Calculations on Cd4SSe2Te (P4mm) with rev-vdW-DF2 yield a volume of 24.0 Å³/atom.
Calculations on Cd3ZnSSe3 (Pm) (+2.4% (001) biaxial strain, out-of-plane dimension fixed) with PBE yield an energy relative to the unstrained cell of 9.363 meV/atom and a mean in-plane stress, positive in tension of 2.417 GPa.
With PBEsol, we obtain for ZrAl2 (zirconium dialuminide) (Fd-3m) a longitudinal speed of sound in a polycrystal of 7.357 km/s, a transverse speed of sound in a polycrystal of 4.602 km/s and an elastic Debye temperature of 582.9 K.
With MACE-MPA-0 (machine-learned potential), we obtain for Mn2Fe3Ni5 (P2/m) (+3% (001) biaxial strain, out-of-plane dimension fixed) an energy relative to the unstrained cell of 21.22 meV/atom and a mean in-plane stress, positive in tension of 9.023 GPa.